Crystal, Space group, Case, Functional, Remark, Surface energy [J/m²]
TaNbCrRu, "P4mm, no. 99", "(110) slab, t_film = 4.4 Å", DFT (r2SCAN), -, 2.62
UGe3, "Pm-3m, no. 221", "(111) slab, t_film = 7.2 Å", DFT (r2SCAN), -, 1.19
AgCd2AlS4, "I-42m, no. 121", "(100) slab, t_film = 5.7 Å", hybrid DFT (HSE06), -, 0.64
Rh5CuAl4, "P4/mmm, no. 123", "(110) slab, t_film = 4.2 Å", DFT (r2SCAN), -, 2.18
Fe4Rh5Zn, P4/mmm, "(110) surface, 8.4 Å film", HISS, doubtful: it includes the strain energy of another functional's geometry, 2.14
YScTe, "P4/nmm, no. 129", "(100) slab, t_film = 12.6 Å", PET-OMat-S (machine-learned potential), -, 0.82
PtAgO2, P2/m, "(001) surface, 8.4 Å film", MACE-MPA-0 (machine-learned potential), -, 0.27
V2Mo, "I4/mmm, no. 139", "(110) slab, t_film = 12.8 Å", SevenNet-0 (machine-learned potential), -, 2.98
Hf2Au2In, "P4_2/mnm, no. 136", "(100) slab, t_film = 11.2 Å", DFT (PBEsol), -, 1.95
ScHfGe4, "Amm2, no. 38", "(010) slab, t_film = 7.6 Å", r2SCAN-L, doubtful: it includes the strain energy of another functional's geometry, 1.49
TiMo2Al, "F-43m, no. 216", "(110) slab, t_film = 8.8 Å", r2SCAN+rVV10, -, 2.47
LaPt2B2C, "I4/mmm, no. 139", "(100) slab, t_film = 5.8 Å", r2SCAN+SOC, doubtful: it includes the strain energy of another functional's geometry, 1.87